DFT results

Task: estimate the r2SCAN meta-GGA result for LiBaAl3N4 in #84.
Answer: magnetic moment per atom 0.00 μ_B/atom

Q: What does r2SCAN+rVV10 give for AgMnF9 in #147 (remark: the magnetic order is undecided)?
A: The magnetic moment per atom is 0.27 μ_B/atom.

Task: estimate the r2SCAN meta-GGA result for KMg12O10F5 in #123.
Answer: magnetic moment per atom 0.00 μ_B/atom

Task: estimate the r2SCAN meta-GGA result for Ba3Sc2Cr2As2O5 in #139.
Answer: magnetic moment per atom 0.00 μ_B/atom